Crystal	Symmetry	Functional	Electronic DOS in a window of about ±0.2 eV centered on the Fermi energy [states/eV per atom]
SnGe2C5	#160	hybrid DFT (HSE06)	0.047